Computed values

We ran r2SCAN+rVV10 shifted to the HSE06 gap on CsH8N3 (C2221) and found that its refractive index na at 589 nm is 1.59, its b-axis refractive index at 589 nm is 1.66 and its nc(589 nm) is 1.58.

We ran HSE06 on Li8Se6Th (R-3) and found that its theoretical energy band gap is 3.86 eV.